First-principles data

## F + Mg system (two neutral atoms in free space), lowest state identified, atoms colliding head-on, vs. initial relative kinetic energy
scalar-relativistic ωB97M-V results
remark: not checked against measurements
turning-point distance for a collision energy of 1 eV: 1.298 angstrom
turning-point distance for a collision energy of 3 eV: 1.249 angstrom
turning-point distance for a collision energy of 10 eV: 1.138 angstrom
turning-point distance for a collision energy of 30 eV: 0.979 angstrom
turning-point distance for a collision energy of 100 eV: 0.717 angstrom
turning-point distance for a collision energy of 300 eV: 0.4919 angstrom

## Rb + Sn system (two neutral atoms in free space), lowest state identified, atoms colliding head-on, vs. initial relative kinetic energy
scalar-relativistic PBE0 results
remark: not checked against measurements
turning-point distance for a collision energy of 1000 eV: 0.687 angstrom
turning-point distance for a collision energy of 3000 eV: 0.4822 angstrom

## an isolated pair of neutral Tc and Rh atoms, lowest electronic state found, head-on collision, by centre-of-mass energy
scalar-relativistic MP2 results
remark: not checked against measurements; less sure, as one determinant describes the pair poorly
turning-point distance for a collision energy of 300 eV: 0.908 angstrom

## Ba + La system (two neutral atoms in free space), lowest state identified, atoms colliding head-on, vs. initial relative kinetic energy
scalar-relativistic r²SCAN results
remark: not checked against measurements; r2SCAN's free La atom has a configuration that isn't the lowest in CCSD(T)
turning-point distance for a collision energy of 1 eV: 2.359 angstrom
turning-point distance for a collision energy of 3 eV: 2.209 angstrom
turning-point distance for a collision energy of 10 eV: 1.966 angstrom
turning-point distance for a collision energy of 30 eV: 1.690 angstrom
turning-point distance for a collision energy of 100 eV: 1.352 angstrom